[r2SCAN meta-GGA] non-crystalline In-Ga oxide of metal composition In:Ga = 2:1, In atom (bonded to 6 O; 3.40 Å from the defect) at an O vacancy (charge 0; the missing O was bonded to 2 In and 1 Ga; nearest metals Ga at 1.5 Å, In at 1.9 Å, In at 2.4 Å, In at 3.2 Å and Ga at 3.3 Å) (remark: such values missed their lab check, which had only other elements; a learned potential made the glass; the sign means little, as η is near 1): C_Q (e²qQ/h) of ¹¹⁵In = -154 MHz, EFG asymmetry parameter η = 0.94